Relaxed structures from a DFT study of AlH3(N(CH3)3) adsorbed on Al/Ni-terminated NiAl(110) precovered with 1.2 iPr-dad per nm²

They can include metastable forms and reference structures, such as a clean host or a free molecule. Learned potentials proposed many of the starting structures, and made any amorphous part.

A slab (Al57C19H44N5Ni56), relaxed in rev-vdW-DF2 with the first 56 atoms held:
181
Lattice="14.112 0 0 -4.704 11.6418 0 0 0 30" pbc="T T F"
Ni 0 0 6
Ni 7.056 0 6
Al 4.704 0.832 6
Al 11.76 0.832 6
Ni 2.352 1.663 6
Ni 9.408 1.663 6
Al 0 2.495 6
Al 7.056 2.495 6
Ni 4.704 3.326 6
Ni 11.76 3.326 6
Al 2.352 4.158 6
Al 9.408 4.158 6
Ni 0 4.989 6
Ni 7.056 4.989 6
Al -2.352 5.821 6
Al 4.704 5.821 6
Ni 2.352 6.652 6
Ni 9.408 6.652 6
Al 0 7.484 6
Al 7.056 7.484 6
Ni -2.352 8.316 6
Ni 4.704 8.316 6
Al 2.352 9.147 6
Al 9.408 9.147 6
Ni 0 9.979 6
Ni 7.056 9.979 6
Al -2.352 10.81 6
Al 4.704 10.81 6
Ni 3.528 0 8.037
Ni 10.584 0 8.037
Al 1.176 0.832 8.037
Al 8.232 0.832 8.037
Ni 5.88 1.663 8.037
Ni 12.936 1.663 8.037
Al 3.528 2.495 8.037
Al 10.584 2.495 8.037
Ni 1.176 3.326 8.037
Ni 8.232 3.326 8.037
Al -1.176 4.158 8.037
Al 5.88 4.158 8.037
Ni 3.528 4.989 8.037
Ni 10.584 4.989 8.037
Al 1.176 5.821 8.037
Al 8.232 5.821 8.037
Ni -1.176 6.652 8.037
Ni 5.88 6.652 8.037
Al 3.528 7.484 8.037
Al 10.584 7.484 8.037
Ni 1.176 8.316 8.037
Ni 8.232 8.316 8.037
Al -1.176 9.147 8.037
Al 5.88 9.147 8.037
Ni -3.528 9.979 8.037
Ni 3.528 9.979 8.037
Al 1.176 10.81 8.037
Al 8.232 10.81 8.037
Al 11.763 0.847 10.048
Ni 2.354 1.665 9.996
Ni 9.418 1.67 10.037
Ni 11.747 3.32 10.008
Al 9.399 4.17 10.017
Ni 7.041 4.993 10.021
Al 11.738 5.826 10.037
Al -0.018 7.513 10.02
Al 2.344 9.168 10.037
Al 4.715 10.816 10.023
Ni 0.005 0.006 10.075
Ni 7.061 0.027 10.075
Al 4.714 0.805 10.104
Al 0.018 2.535 10.057
Al 7.059 2.47 10.083
Ni 4.714 3.297 10.052
Al 2.355 4.17 10.077
Ni 0.026 5.032 10.071
Al 4.686 5.809 10.059
Al 7.017 7.471 10.078
Ni -2.409 8.334 10.1
Ni 4.66 8.29 10.079
Al 9.389 9.151 10.13
Ni -0.027 9.994 10.069
Ni 7.099 9.986 10.083
Al -2.349 10.82 10.128
Ni 2.364 6.651 10.166
Ni 9.393 6.697 10.164
Ni 10.546 4.962 11.939
Ni -1.191 6.645 11.925
Ni 10.586 0.017 11.973
Ni 12.94 1.716 11.951
Al 3.517 2.377 12.02
Ni 8.341 3.326 11.965
Ni 1.144 8.337 11.953
Ni 3.566 10.03 11.964
Al 1.189 0.921 12.067
Ni 1.158 3.394 12.074
Al 6.038 4.05 12.083
Al -1.245 4.175 12.088
Ni 3.772 4.694 12.057
Al 8.183 5.765 12.145
Ni 5.798 6.589 12.059
Ni 8.122 8.226 12.082
Al 5.865 9.199 12.068
Ni -3.534 9.946 12.09
Al 1.235 10.744 12.096
Al 8.295 0.838 12.151
Al 10.622 2.487 12.212
Al 1.09 5.944 12.215
Al 3.45 7.619 12.241
Al -1.173 9.096 12.158
Al 8.206 10.931 12.192
Ni 5.919 1.583 12.26
Ni -1.144 11.575 12.281
Al 10.657 7.438 12.369
N 1.557 4.84 13.694
N 4.354 6.765 13.719
N 9.239 10.2 13.655
H 6.162 1.844 13.777
H -1.326 11.244 13.795
C 2.936 4.562 13.923
C 4.103 5.385 13.953
C 8.482 8.997 13.993
Al 4.648 0.881 14.213
N 10.266 7.319 14.285
H 0.708 0.284 14.403
H 5.507 8.341 14.429
H 3.119 3.615 14.45
H 4.92 4.867 14.476
H 11.437 5.632 14.466
H 7.538 9.23 14.51
H -0.313 5.002 14.563
C 9.08 7.832 14.573
H 0.298 2.607 14.719
H 0.924 9.548 14.746
C 9.603 11.041 14.837
H 2.746 11.189 14.849
H 12.39 0.441 14.936
C 0.702 4.728 14.915
C 4.912 7.526 14.884
H 9.115 4.942 15.12
H 3.15 8.767 15.052
H 3.9 1.903 15.211
H 6.603 6.176 15.157
C 10.845 6.269 15.15
H -2.693 9.913 15.192
H 8.455 7.312 15.312
C 0.639 3.315 15.49
H 1.12 6.763 15.544
H -1.526 7.483 15.624
C 8.383 11.555 15.606
C 3.814 8.188 15.71
H -0.543 9.81 15.73
C 0.544 9.958 15.694
H 7.256 1.035 15.819
C 9.827 5.367 15.845
C 5.85 6.704 15.762
C -3.522 10.35 15.768
N 0.847 11.41 15.78
C 2.321 11.604 15.774
H 1.618 2.978 15.869
C 1.139 5.746 15.964
H 7.842 10.732 16.099
C -2.3 6.904 16.151
H -0.076 3.29 16.328
H 10.363 4.529 16.314
H 2.162 5.525 16.307
H 3.216 7.444 16.254
H 10.1 9.543 16.336
H 13.412 0.615 16.39
H 5.302 5.965 16.367
H 4.264 8.876 16.445
H 6.372 7.378 16.46
H 1.015 9.427 16.54
H -3.121 11.075 16.495
H 9.269 5.888 16.641
H 2.766 11.091 16.645
H -1.805 6.122 16.746
H 0.475 5.712 16.841
H -2.833 7.577 16.843
H 3.921 0.157 17.082
C 5.011 0.281 17.065
H 5.242 1.348 17.163
H 0.758 11.362 17.902

A slab (Al57C19H44N5Ni56), relaxed in rev-vdW-DF2 with the first 56 atoms held:
181
Lattice="14.112 0 0 -4.704 11.6418 0 0 0 30" pbc="T T F"
Ni 0 0 6
Ni 7.056 0 6
Al 4.704 0.832 6
Al 11.76 0.832 6
Ni 2.352 1.663 6
Ni 9.408 1.663 6
Al 0 2.495 6
Al 7.056 2.495 6
Ni 4.704 3.326 6
Ni 11.76 3.326 6
Al 2.352 4.158 6
Al 9.408 4.158 6
Ni 0 4.989 6
Ni 7.056 4.989 6
Al -2.352 5.821 6
Al 4.704 5.821 6
Ni 2.352 6.652 6
Ni 9.408 6.652 6
Al 0 7.484 6
Al 7.056 7.484 6
Ni -2.352 8.316 6
Ni 4.704 8.316 6
Al 2.352 9.147 6
Al 9.408 9.147 6
Ni 0 9.979 6
Ni 7.056 9.979 6
Al -2.352 10.81 6
Al 4.704 10.81 6
Ni 3.528 0 8.037
Ni 10.584 0 8.037
Al 1.176 0.832 8.037
Al 8.232 0.832 8.037
Ni 5.88 1.663 8.037
Ni 12.936 1.663 8.037
Al 3.528 2.495 8.037
Al 10.584 2.495 8.037
Ni 1.176 3.326 8.037
Ni 8.232 3.326 8.037
Al -1.176 4.158 8.037
Al 5.88 4.158 8.037
Ni 3.528 4.989 8.037
Ni 10.584 4.989 8.037
Al 1.176 5.821 8.037
Al 8.232 5.821 8.037
Ni -1.176 6.652 8.037
Ni 5.88 6.652 8.037
Al 3.528 7.484 8.037
Al 10.584 7.484 8.037
Ni 1.176 8.316 8.037
Ni 8.232 8.316 8.037
Al -1.176 9.147 8.037
Al 5.88 9.147 8.037
Ni -3.528 9.979 8.037
Ni 3.528 9.979 8.037
Al 1.176 10.81 8.037
Al 8.232 10.81 8.037
Al 4.705 0.843 10.036
Al 11.757 0.85 10.028
Ni 2.353 1.688 10.034
Al 7.057 2.492 10.038
Ni 11.768 3.318 10.018
Al 9.403 4.145 10.025
Ni 0.029 5 10.045
Ni 7.038 4.984 10.005
Al -2.35 5.815 10.048
Al 7.058 7.471 10.038
Ni 4.695 8.298 10.033
Ni 9.391 1.633 10.083
Al 0.028 2.532 10.07
Ni 4.689 3.346 10.056
Al 2.357 4.175 10.133
Al 4.672 5.79 10.088
Ni 2.34 6.674 10.053
Al 0.012 7.522 10.066
Ni -2.399 8.306 10.078
Al 9.396 9.14 10.112
Al 2.352 9.16 10.079
Ni 0.015 10.01 10.074
Ni 7.096 9.984 10.082
Al -2.381 10.792 10.057
Al 4.704 10.796 10.06
Ni 9.386 11.639 10.07
Ni 9.418 6.675 10.159
Ni 2.367 11.628 10.174
Ni 10.617 0.014 11.942
Ni 12.937 1.695 11.937
Ni 10.56 4.927 11.94
Ni -1.17 6.643 11.94
Ni -1.209 11.637 11.945
Al 1.208 0.855 12.046
Ni 5.903 1.694 11.952
Ni 8.261 3.293 11.959
Ni 5.898 6.621 11.955
Ni 3.661 9.837 12.041
Al 3.579 2.425 12.097
Al -1.201 4.188 12.138
Al 8.202 5.719 12.122
Al 1.137 5.903 12.098
Al 3.577 7.4 12.101
Ni 8.175 8.194 12.063
Ni 1.246 8.352 12.096
Al -1.208 9.137 12.085
Al 5.917 9.121 12.105
Ni -3.548 9.917 12.087
Al 10.612 2.478 12.171
Ni 1.175 3.331 12.233
Al 5.93 4.131 12.158
Al 1.081 10.907 12.227
Al 8.211 10.922 12.204
Al 8.225 0.821 12.341
Ni 3.549 4.924 12.299
Al 10.684 7.412 12.379
H 0.935 3.03 13.744
N 1.541 9.731 13.67
N 9.249 10.157 13.658
H 3.856 4.921 13.837
C 8.452 8.984 13.972
C 2.992 9.751 13.965
Al 2.163 4.322 14.196
N 8.269 0.479 14.31
H 10.909 5.301 14.344
N 10.186 7.253 14.276
H 0.731 0.227 14.402
C 8.973 7.757 14.484
H 3.277 8.824 14.487
H 7.493 9.223 14.459
H -0.346 9.405 14.459
H 9.13 2.336 14.583
C 3.554 10.877 14.709
C 9.678 10.958 14.844
H -1.408 6.869 14.936
C 0.675 9.538 14.873
H 2.885 1.301 15.004
H 4.414 2.21 15.01
H 6.707 2.521 14.966
H 1.042 7.399 15.029
H -2.526 9.947 15.041
H 12.473 0.321 15.067
H 1.413 5.379 15.143
C 10.683 6.111 15.072
H 8.264 7.201 15.116
H 5.19 0.035 15.163
C 8.641 1.579 15.227
C 3.511 1.984 15.594
H 8.786 5.159 15.591
C -2.104 6.516 15.712
C 1.018 8.289 15.672
C -3.368 10.258 15.679
H 4.059 10.631 15.659
C 8.495 11.421 15.694
C 7.374 2.226 15.791
C 0.644 10.773 15.768
H 10.495 0.666 15.916
N 2.775 3.236 15.873
H 0.905 2.261 16.036
H 4.558 4.352 16.114
C 9.697 5.54 16.081
H -1.638 5.654 16.217
H 1.995 8.384 16.173
H -3.775 9.364 16.174
H 7.986 10.574 16.18
C 9.621 1.189 16.328
H 1.587 10.887 16.327
H 7.639 3.128 16.366
H -2.251 7.324 16.448
H 13.543 0.456 16.492
H 3.797 1.498 16.543
H 6.839 1.531 16.456
H 0.262 8.129 16.455
H -0.171 10.682 16.504
H -2.993 10.937 16.463
C 1.547 2.915 16.641
H 10.176 4.693 16.595
C 3.638 4.138 16.675
H 9.973 2.103 16.828
H 9.406 6.277 16.849
H 1.004 3.844 16.858
H 3.101 5.077 16.861
H 9.156 0.552 17.098
H 1.814 2.403 17.582
H 3.896 3.657 17.635

A slab (Al57C19H44N5Ni56), relaxed in rev-vdW-DF2 with the first 56 atoms held:
181
Lattice="14.112 0 0 -4.704 11.6418 0 0 0 30" pbc="T T F"
Ni 0 0 6
Ni 7.056 0 6
Al 4.704 0.832 6
Al 11.76 0.832 6
Ni 2.352 1.663 6
Ni 9.408 1.663 6
Al 0 2.495 6
Al 7.056 2.495 6
Ni 4.704 3.326 6
Ni 11.76 3.326 6
Al 2.352 4.158 6
Al 9.408 4.158 6
Ni 0 4.989 6
Ni 7.056 4.989 6
Al -2.352 5.821 6
Al 4.704 5.821 6
Ni 2.352 6.652 6
Ni 9.408 6.652 6
Al 0 7.484 6
Al 7.056 7.484 6
Ni -2.352 8.316 6
Ni 4.704 8.316 6
Al 2.352 9.147 6
Al 9.408 9.147 6
Ni 0 9.979 6
Ni 7.056 9.979 6
Al -2.352 10.81 6
Al 4.704 10.81 6
Ni 3.528 0 8.037
Ni 10.584 0 8.037
Al 1.176 0.832 8.037
Al 8.232 0.832 8.037
Ni 5.88 1.663 8.037
Ni 12.936 1.663 8.037
Al 3.528 2.495 8.037
Al 10.584 2.495 8.037
Ni 1.176 3.326 8.037
Ni 8.232 3.326 8.037
Al -1.176 4.158 8.037
Al 5.88 4.158 8.037
Ni 3.528 4.989 8.037
Ni 10.584 4.989 8.037
Al 1.176 5.821 8.037
Al 8.232 5.821 8.037
Ni -1.176 6.652 8.037
Ni 5.88 6.652 8.037
Al 3.528 7.484 8.037
Al 10.584 7.484 8.037
Ni 1.176 8.316 8.037
Ni 8.232 8.316 8.037
Al -1.176 9.147 8.037
Al 5.88 9.147 8.037
Ni -3.528 9.979 8.037
Ni 3.528 9.979 8.037
Al 1.176 10.81 8.037
Al 8.232 10.81 8.037
Ni 2.366 1.675 10.044
Al 9.42 4.188 10.017
Ni -0.002 4.976 9.985
Al -2.35 5.843 10.039
Ni 9.4 6.66 10.043
Al -0.016 7.482 10.031
Al 7.052 7.491 10.024
Ni -2.366 8.331 10.021
Ni 4.678 8.301 10.036
Al 2.33 9.148 10.036
Al 9.409 9.157 10.042
Al 4.697 10.808 10.041
Ni 7.023 0.014 10.059
Ni 14.086 0.004 10.112
Al 4.689 0.844 10.12
Al 11.758 0.834 10.115
Ni 9.454 1.657 10.054
Al -0.007 2.481 10.073
Al 7.033 2.477 10.071
Ni 4.719 3.337 10.121
Ni 11.758 3.318 10.071
Al 2.371 4.178 10.088
Ni 7.045 4.979 10.138
Al 4.689 5.808 10.09
Ni 2.381 6.66 10.113
Ni -0.032 10 10.052
Ni 7.078 10.029 10.144
Al -2.341 10.847 10.077
Ni 8.363 3.277 11.867
Ni 5.806 6.818 11.944
Ni 1.125 8.305 11.949
Ni 8.242 8.298 11.93
Ni -3.514 9.959 11.942
Ni 1.144 3.35 11.976
Ni 10.586 5.047 11.959
Ni -1.216 6.68 11.989
Ni 3.479 9.997 11.965
Al 8.233 0.829 12.078
Al 1.182 0.865 12.142
Ni 12.957 1.617 12.084
Al 3.457 2.556 12.11
Al -1.15 4.233 12.082
Al 1.096 5.821 12.057
Al -1.196 9.112 12.136
Al 5.833 9.16 12.096
Al 1.182 10.737 12.094
Ni 5.815 11.579 12.071
Ni 5.865 1.608 12.228
Al 10.617 2.613 12.216
Al 5.97 4.074 12.228
Ni 3.567 5.023 12.22
Al 10.557 7.5 12.202
Ni -1.186 11.616 12.246
Al 8.19 5.793 12.263
Al 3.455 7.604 12.318
Al 8.341 10.759 12.4
H 6.186 1.814 13.735
N 11.67 1.87 13.67
N 6.908 5.087 13.695
C 5.865 6.117 13.804
N 3.412 6.349 13.847
H -1.473 11.396 13.763
C 10.859 0.705 13.986
C 4.514 5.537 14.015
Al 4.594 0.928 14.173
N 7.9 10.649 14.32
H 12.532 3.602 14.41
H 9.903 0.958 14.474
H 1.489 6.816 14.483
H 6.101 6.933 14.512
H 8.518 8.661 14.54
C 6.684 11.139 14.53
H 8.135 3.696 14.593
H 1.776 4.282 14.697
H 4.399 4.718 14.736
H 0.603 9.505 14.741
H -3.646 10.186 14.703
C 12.143 2.658 14.849
H 2.556 10.932 14.788
H -0.005 1.731 14.915
C 7.518 4.545 14.949
H 9.249 5.88 14.92
C 2.394 6.362 14.935
H 3.892 2.002 15.149
H 10.181 3.504 15.221
C 8.438 9.57 15.176
H 5.986 10.594 15.185
H 5.819 3.288 15.531
C 2.021 4.995 15.502
C 13.291 1.999 15.604
C 8.43 5.586 15.598
H 3.13 8.302 15.602
C 9.858 9.957 15.594
H -0.865 9.958 15.655
C 0.233 9.976 15.665
N 0.708 11.384 15.738
C 2.194 11.395 15.72
H 7.259 0.79 15.765
C 11.002 3.044 15.788
H 7.855 6.487 15.858
C 6.515 4.016 15.972
C 2.911 7.308 16.023
H 12.956 1.087 16.121
H 2.825 4.561 16.117
H 1.132 5.106 16.143
H 6.603 8.801 16.115
H 10.336 9.121 16.131
H -4.265 10.845 16.246
H 10.612 2.171 16.337
H -0.425 2.695 16.362
H 5.926 4.834 16.419
C 7.578 9.233 16.391
H 11.361 3.774 16.529
H 8.877 5.192 16.523
H 3.838 6.909 16.469
H 0.605 9.414 16.539
H 2.583 10.831 16.586
H 7.062 3.521 16.793
H 2.164 7.415 16.826
H 3.849 0.326 17.048
C 4.946 0.326 17.022
H 8.107 8.491 17.006
H 7.398 10.122 17.018
H 5.295 1.362 17.107
H 0.635 11.369 17.862

A slab (Al57C19H44N5Ni56), relaxed in rev-vdW-DF2 with the first 56 atoms held:
181
Lattice="14.112 0 0 -4.704 11.6418 0 0 0 30" pbc="T T F"
Ni 0 0 6
Ni 7.056 0 6
Al 4.704 0.832 6
Al 11.76 0.832 6
Ni 2.352 1.663 6
Ni 9.408 1.663 6
Al 0 2.495 6
Al 7.056 2.495 6
Ni 4.704 3.326 6
Ni 11.76 3.326 6
Al 2.352 4.158 6
Al 9.408 4.158 6
Ni 0 4.989 6
Ni 7.056 4.989 6
Al -2.352 5.821 6
Al 4.704 5.821 6
Ni 2.352 6.652 6
Ni 9.408 6.652 6
Al 0 7.484 6
Al 7.056 7.484 6
Ni -2.352 8.316 6
Ni 4.704 8.316 6
Al 2.352 9.147 6
Al 9.408 9.147 6
Ni 0 9.979 6
Ni 7.056 9.979 6
Al -2.352 10.81 6
Al 4.704 10.81 6
Ni 3.528 0 8.037
Ni 10.584 0 8.037
Al 1.176 0.832 8.037
Al 8.232 0.832 8.037
Ni 5.88 1.663 8.037
Ni 12.936 1.663 8.037
Al 3.528 2.495 8.037
Al 10.584 2.495 8.037
Ni 1.176 3.326 8.037
Ni 8.232 3.326 8.037
Al -1.176 4.158 8.037
Al 5.88 4.158 8.037
Ni 3.528 4.989 8.037
Ni 10.584 4.989 8.037
Al 1.176 5.821 8.037
Al 8.232 5.821 8.037
Ni -1.176 6.652 8.037
Ni 5.88 6.652 8.037
Al 3.528 7.484 8.037
Al 10.584 7.484 8.037
Ni 1.176 8.316 8.037
Ni 8.232 8.316 8.037
Al -1.176 9.147 8.037
Al 5.88 9.147 8.037
Ni -3.528 9.979 8.037
Ni 3.528 9.979 8.037
Al 1.176 10.81 8.037
Al 8.232 10.81 8.037
Ni 0.043 0.024 10.011
Al 11.786 0.829 10.021
Ni 2.393 1.655 10.045
Al 0.022 2.49 10.029
Ni 4.714 3.27 10.008
Al 2.353 4.153 10.001
Ni -2.334 8.326 10.024
Al 2.341 9.128 10.044
Al 4.694 10.804 10.019
Ni 2.323 11.635 10.049
Al 4.711 0.806 10.133
Ni 9.452 1.697 10.082
Al 7.065 2.448 10.114
Al 9.428 4.178 10.072
Ni 7.035 4.922 10.055
Ni -0.036 4.966 10.077
Al -2.357 5.831 10.083
Al 4.71 5.797 10.059
Ni 2.386 6.667 10.057
Ni 9.403 6.71 10.08
Al -0.014 7.454 10.073
Al 7.016 7.48 10.098
Al 9.41 9.188 10.053
Ni -0.026 9.963 10.065
Ni 7.029 9.96 10.088
Al -2.315 10.83 10.087
Ni 11.745 3.352 10.171
Ni 4.697 8.269 10.212
Ni 12.977 1.658 11.949
Ni 1.229 3.331 11.943
Ni 3.494 4.916 11.918
Ni 3.527 9.962 11.946
Ni 5.904 11.634 11.925
Ni 8.297 3.339 12.045
Al 8.125 5.866 12.013
Ni 1.166 8.273 11.987
Ni 8.262 8.411 12.032
Ni -3.507 10.073 11.984
Al 8.268 0.746 12.072
Al 3.516 2.503 12.109
Al 5.868 3.983 12.112
Ni 10.396 5.353 12.094
Al 1.215 5.814 12.077
Ni 5.828 6.354 12.144
Ni -1.186 6.61 12.09
Al 10.572 7.696 12.125
Al -1.169 9.089 12.15
Al 1.213 10.688 12.104
Al 8.281 10.895 12.095
Al 1.18 0.888 12.177
Al 10.666 2.379 12.231
Al -1.077 4.048 12.209
Al 5.839 9.239 12.224
Ni 5.916 1.518 12.274
Ni -1.162 11.593 12.261
Al 3.467 7.527 12.396
N 6.888 8.483 13.644
N 9.738 3.216 13.696
N -1.55 5.096 13.729
H 6.282 1.55 13.792
H -1.429 11.352 13.776
C 6.583 7.107 13.916
C 10.006 4.592 13.955
C 11.197 5.38 13.984
Al 4.625 0.882 14.225
C 5.309 6.539 14.223
N 4.057 7.117 14.182
H 8.76 1.546 14.425
H 7.405 6.543 14.391
H 7.612 10.261 14.428
H 0.378 5.126 14.464
H 9.193 5.107 14.487
H 11.03 6.323 14.53
H 2.964 4.593 14.606
H 5.395 5.57 14.74
H 2.098 6.971 14.801
H 9.345 8.52 14.847
C 7.31 9.277 14.84
H 0.441 9.412 14.802
H 2.476 10.657 14.824
C 9.222 2.447 14.873
C -0.635 5.213 14.904
H -0.647 7.376 14.875
H 7.34 3.548 14.977
H 11.124 1.45 15.216
H 3.966 1.966 15.211
C 3.085 6.694 15.22
H 5.293 9.965 15.261
H -0.764 3.087 15.352
C 3.066 5.193 15.524
C 8.137 3.193 15.65
C -0.732 6.561 15.61
C 8.52 8.685 15.558
C 0.11 9.906 15.728
H -0.988 9.958 15.731
C 2.16 11.169 15.746
H 7.303 0.53 15.763
C 10.343 1.97 15.792
C 6.146 9.52 15.797
N 0.679 11.276 15.783
C -0.817 4.052 15.878
H 3.973 4.862 16.055
H 8.275 7.733 16.057
H 8.55 4.049 16.207
H 2.213 4.962 16.182
H -1.68 6.672 16.161
H 10.8 2.813 16.327
H 0.085 6.654 16.342
H 3.318 8.566 16.312
H 5.816 8.578 16.256
H 8.868 9.385 16.333
H 7.684 2.523 16.396
H 12.325 4.128 16.391
H 9.942 1.27 16.543
C 3.282 7.488 16.515
H -0.028 4.075 16.646
H 0.456 9.322 16.598
H 6.456 10.205 16.604
H 2.513 10.6 16.623
H 4.222 7.198 17.011
H 3.894 0.338 17.121
C 4.987 0.261 17.07
H 5.405 1.273 17.132
H 2.457 7.284 17.218
H 0.656 11.29 17.908

A slab (Al57C19H44N5Ni56), relaxed in rev-vdW-DF2 with the first 56 atoms held:
181
Lattice="14.112 0 0 -4.704 11.6418 0 0 0 30" pbc="T T F"
Ni 0 0 6
Ni 7.056 0 6
Al 4.704 0.832 6
Al 11.76 0.832 6
Ni 2.352 1.663 6
Ni 9.408 1.663 6
Al 0 2.495 6
Al 7.056 2.495 6
Ni 4.704 3.326 6
Ni 11.76 3.326 6
Al 2.352 4.158 6
Al 9.408 4.158 6
Ni 0 4.989 6
Ni 7.056 4.989 6
Al -2.352 5.821 6
Al 4.704 5.821 6
Ni 2.352 6.652 6
Ni 9.408 6.652 6
Al 0 7.484 6
Al 7.056 7.484 6
Ni -2.352 8.316 6
Ni 4.704 8.316 6
Al 2.352 9.147 6
Al 9.408 9.147 6
Ni 0 9.979 6
Ni 7.056 9.979 6
Al -2.352 10.81 6
Al 4.704 10.81 6
Ni 3.528 0 8.037
Ni 10.584 0 8.037
Al 1.176 0.832 8.037
Al 8.232 0.832 8.037
Ni 5.88 1.663 8.037
Ni 12.936 1.663 8.037
Al 3.528 2.495 8.037
Al 10.584 2.495 8.037
Ni 1.176 3.326 8.037
Ni 8.232 3.326 8.037
Al -1.176 4.158 8.037
Al 5.88 4.158 8.037
Ni 3.528 4.989 8.037
Ni 10.584 4.989 8.037
Al 1.176 5.821 8.037
Al 8.232 5.821 8.037
Ni -1.176 6.652 8.037
Ni 5.88 6.652 8.037
Al 3.528 7.484 8.037
Al 10.584 7.484 8.037
Ni 1.176 8.316 8.037
Ni 8.232 8.316 8.037
Al -1.176 9.147 8.037
Al 5.88 9.147 8.037
Ni -3.528 9.979 8.037
Ni 3.528 9.979 8.037
Al 1.176 10.81 8.037
Al 8.232 10.81 8.037
Ni 0.022 4.982 10.02
Ni 7.076 4.981 10.02
Al -2.334 5.833 10.04
Al 4.721 5.831 10.041
Ni 2.359 6.647 10.024
Ni 9.414 6.648 10.024
Al -0.002 7.479 10.039
Al 7.054 7.479 10.038
Ni -2.356 8.315 10.007
Ni 4.699 8.314 10.006
Al -2.363 10.816 10.03
Al 4.692 10.815 10.031
Ni 7.011 -0.001 10.104
Ni 14.068 0.001 10.104
Al 4.687 0.832 10.123
Al 11.743 0.832 10.127
Ni 2.375 1.673 10.093
Ni 9.429 1.672 10.091
Al -0.014 2.48 10.08
Al 7.039 2.479 10.08
Ni 4.695 3.317 10.082
Ni 11.752 3.319 10.079
Al 2.357 4.172 10.055
Al 9.412 4.173 10.053
Al 2.341 9.139 10.051
Al 9.398 9.14 10.051
Ni 0.01 10.016 10.153
Ni 7.066 10.016 10.154
Ni -3.518 9.942 11.936
Ni 3.534 9.939 11.937
Ni 1.186 3.348 11.976
Ni 8.239 3.348 11.971
Ni 3.57 5.04 11.957
Ni 10.626 5.042 11.954
Ni -1.151 6.653 11.987
Ni 5.904 6.652 11.987
Ni 1.167 8.26 11.953
Ni 8.223 8.26 11.95
Al 1.161 0.848 12.13
Al 8.215 0.846 12.13
Ni 5.876 1.621 12.097
Ni 12.937 1.63 12.098
Al -1.124 4.213 12.091
Al 5.931 4.21 12.094
Al -1.2 9.071 12.127
Al 5.855 9.07 12.128
Ni -1.261 11.532 12.055
Ni 5.789 11.528 12.057
Al 3.496 2.608 12.203
Al 10.55 2.607 12.188
Al 1.206 5.81 12.198
Al 8.261 5.81 12.196
Al 3.536 7.484 12.176
Al 10.592 7.485 12.175
Al 1.272 10.751 12.371
Al 8.331 10.755 12.364
N 4.534 1.848 13.648
N 11.582 1.86 13.64
C 3.759 0.652 13.966
C 10.808 0.665 13.96
N 0.819 10.605 14.278
N 7.878 10.622 14.266
H 5.334 3.608 14.397
H 12.427 3.601 14.389
H 1.694 8.728 14.406
H 8.799 8.768 14.401
H 2.811 0.89 14.475
H 9.864 0.897 14.478
C -0.371 11.113 14.546
C 6.676 11.117 14.521
C 4.934 2.669 14.837
C 11.957 2.693 14.825
H 6.895 1.751 15.008
H 10.004 3.654 14.968
H 3.364 10.457 14.973
H -0.243 1.705 15.114
H 2.933 3.502 15.102
C 1.404 9.531 15.113
C 8.453 9.549 15.107
H -3.722 10.529 15.071
H 6.02 10.594 15.231
H -1.021 10.593 15.267
H 6.622 8.444 15.544
C 10.739 3.161 15.625
C 6.05 2.033 15.656
C 13 2.021 15.71
C 3.741 3.062 15.71
H -0.434 8.486 15.661
C 2.689 10.063 15.75
C 9.698 10.097 15.812
H 10.243 2.323 16.139
C 0.46 8.918 16.138
C 7.479 8.889 16.074
H 5.697 1.133 16.182
H 12.576 1.132 16.205
H 3.338 2.199 16.263
H 3.213 9.254 16.283
H 10.222 9.286 16.343
H 6.412 2.744 16.415
H 4.06 3.812 16.45
H 11.057 3.894 16.384
H -0.77 2.721 16.49
H 2.465 10.876 16.459
H 9.43 10.882 16.537
H 8.002 8.074 16.596
H 0.989 8.102 16.651
H 7.095 9.586 16.836
H 0.143 9.644 16.904
H 9.903 0.112 17.126
H 12.296 0.206 18.411
H 11.002 2.226 18.442
Al 4.603 11.348 18.562
H 7.981 0.477 19.05
H 4.781 9.813 19.012
C 12.055 0.022 19.466
C 10.744 2.06 19.495
H 7.32 10.581 19.643
H 9.747 2.475 19.687
N 10.726 0.603 19.768
H 12.83 0.481 20.103
H 11.486 2.563 20.139
C 10.381 0.36 21.186
H 9.389 0.782 21.392
H 5.649 10.921 21.37
H 11.127 0.829 21.851
